DD-PBE0 run on orthorhombic Cd2PbSTe2 (space group Imm2), +1.5% biaxial strain in (001), no Poisson relaxation finished: calculated direct band gap = 1.809 eV